Simulation summary

We ran r2SCAN on CaCuAl9 (P4/nmm, no. 129) (spin polarization neglected) and found that its volume per atom is 17.3 Å^3/atom.

When ThCoP (Pnma, no. 62) is calculated with r2SCAN, the ρ_calc is 9.79 g cm⁻³, the ΔE vs. competing phases is 210 meV atom⁻¹, the atomization energy per atom is 5.64 eV per atom and the D(EF) is 0.54 per eV per atom.